Computed values

Calculations on gaseous CoCl2(NHMe2) (name: dichloro(dimethylamine)cobalt) with ωB97M-V//ωB97X-D3(BJ) yield a Co 3d share of the extra electron's orbital in the fragmented anion of 68 %, a Co 4s share of the extra electron's orbital in the fragmented anion of 29 % and a root-mean-square radius of the extra electron's orbital in the fragmented anion of 1.2 Å.
With ωB97M-V//ωB97X-D3(BJ), we obtain for gaseous Co(CO)(NO)(OH2) (name: aqua(carbonyl)(nitrosyl)cobalt) (remark: spin-contaminated) a Co 3d share of the extra electron's orbital in the fragmented anion of 39 %, a C 2p share of the extra electron's orbital in the fragmented anion of 22 %, a O 2p share of the extra electron's orbital in the fragmented anion of 18 %, a N 2p share of the extra electron's orbital in the fragmented anion of 15 %, a share of the extra electron's orbital in the fragmented anion that lies outside the free atoms' occupied shells of 5 % and a root-mean-square radius of the extra electron's orbital in the fragmented anion of 1.8 Å.